DFT results

According to r2SCAN+rVV10, AlSiCN (space group #156) has a total magnetic moment per atom of 0.00 μB per atom.

According to r²SCAN, ordered Tl₂Cd₀.₅Zn₂.₅Te₄ (space group #5) has a calculated density of 6.97 g/cm^3, a ΔE vs. competing phases of 43 meV atom⁻¹ and a cohesive energy Ec of 2.40 eV atom⁻¹.

According to r²SCAN, AgGa₂Ge₂As₅ (space group #5) (temperature: 300, grain: 50) (remark: without scattering by electrons; metallic, and in good metals electrons carry most of the heat; the lattice part leaves out scattering by electrons, so may be too high) has a κL along the highest-κ direction at 300 K (r2SCAN, BTE) of 7.94 W/m-K, an average lattice thermal conductivity κL at 300 K without isotope scattering (Boltzmann transport equation, r2SCAN) of 7.77 W/m-K, a lattice thermal conductivity along the a axis at 300 K from the Boltzmann transport equation with r2SCAN of 7.67 W/m-K, a phonon thermal conductivity along b at 300 K from r²SCAN Boltzmann transport calculations of 7.55 W/m-K and a c-axis lattice thermal conductivity at 300 K from the Boltzmann transport equation with r2SCAN of 7.89 W/m-K.

According to r2SCAN+rVV10, the (132) K₂Cu₃Se₃ surface (space group #63) has a surface energy per unit area of 0.34 J/m2.

At the HSE level, Y₅Bi₂O₆F₉ (space group #5) (temperature: 300) shows a direction-averaged LTC in the isotopically pure limit at 300 K (phonon BTE at the HSE06 level) of 1.45 W/m-K, a relative contribution of four-phonon processes to the scattering of heat-carrying modes at 300 K, from the Boltzmann transport equation with HSE06 of 10.1 % and a phonon mean free path at 50% cumulative lattice thermal conductivity at 300 K (BTE, HSE06) of 7.4 nm.

According to r²SCAN, the (013) surface of RuIr2ZnGa2Ge2 (space group Pnna) (remark: perhaps lowered by a distortion) has a surface energy per unit area of 1.55 J/m2.

At the r²SCAN level, Sc2TiB4N (space group R-3m) shows a modulus of rigidity of 215 GPa and an E of 487 GPa.

At the r²SCAN level, half-Heusler MnNiAs shows a formation energy from the elements of -0.41 eV atom⁻¹.

At the r²SCAN level, Zn₃TeSe₂ (space group #44) shows a total magnetic moment per atom of 0.00 μB per atom.

According to r²SCAN, In₃S₄ (space group #11) (non-spin-polarized) has a computed bandgap of 0.00 eV.

At the r2SCAN+U with the gap of HSE06, with independent particles level, double perovskite bismuth nickel manganese oxide (space group #14) shows an extinction coefficient k of the film at 365 nm of 0.54 and a refractive index n of the film at 365 nm of 3.35.

At the r2SCAN+rVV10 level, Ba₂MgAsP (space group #36) shows a κL along the highest-κ direction at 300 K (r2SCAN, BTE) of 3.16 W/m-K.

According to r²SCAN, Sc₈Tc₄Cu₃Au (space group #221) has a total magnetic moment per atom of 0.00 μB per atom.

At the r²SCAN level, the (31̄2̄1) Mg₃Cd₃In surface (space group #146) shows a surface energy per unit area of 0.48 J/m2.

According to GGA-PBEsol, In2Sb3O10 (space group P-421m) has a cell volume per atom of 12.6 Å^3/atom.

At the Boltzmann equation in r2SCAN+U level, Ca₂Fe₃Sb(PO₄)₆ (space group #146) shows a κC/(κP + κC) at T = 300 K (r2SCAN+U phonon BTE) of 59.56 % and a mean relative phonon linewidth at 300 K (r2SCAN+U) of 6.3 %.

According to r²SCAN, the (331) Ta₈MoGa₂Ge surface (space group #66) has a surface energy per unit area of 2.13 J/m2.

According to Eliashberg theory (on r2SCAN's linear response, with PBEsol's spin-orbit correction), Hf₄Ta₃Mo₄Os (space group #38) has a Sommerfeld coefficient γ (r2SCAN, SOC-corrected where applicable) of 15.10 mJ/(mol K²), a superconducting transition temperature from anisotropic Eliashberg theory in r2SCAN, including any correction for spin-orbit coupling of 0.0 K, a r2SCAN electron-phonon coupling constant λ including any spin-orbit correction of 0.26, a superconducting critical temperature Tc (isotropic Migdal–Eliashberg, r2SCAN, with any spin–orbit coupling correction) of 0.0 K, a product λ⟨ω²⟩ of EPC constant and mean square phonon frequency of 88 meV² and an Allen-Dynes logarithmic average frequency ωln (r2SCAN, any SOC correction included) of 16.0 meV.

At the r2SCAN+rVV10 level, GST-124 (space group #12) shows a compression modulus of 30 GPa.

According to r²SCAN, TiSnO3 (space group I4/m) has a total magnetic moment per atom of 0.00 μB per atom.

According to r2SCAN with the coupling to phonons, Ti2NbWC4 (space group P2/m) has a r2SCAN Sommerfeld coefficient of 12.40 mJ/(mol K²).

According to r²SCAN, AgCuAl2Te4 (space group I-42m) (temperature: 300) has a c-axis lattice thermal conductivity at 300 K from the Boltzmann transport equation with r2SCAN of 3.01 W/m-K.

According to strained cells' stresses (r2SCAN), KBaYWO₆ (space group #216) (temperature: 900, bands: hse06, carriers: electrons, doping: 19) has a longitudinal (P-wave) modulus fed into AMSET of 258 GPa.

At the r²SCAN level, Sc₄SbSeI₄ (space group #10) shows a plasma frequency anisotropy ωp,mid/ωp,max along the principal axes of 0.84, an α_sol (flat surface) of 69 %, a luminous transmittance in daylight (200 nm film) of 3 %, a localized surface plasmon resonance quality factor −ε1/ε2 at 555 nm of 0.00, an optical reflectivity at a wavelength of 555 nm of 14 % and a polarization contrast in reflectance at 555 nm of 4 points.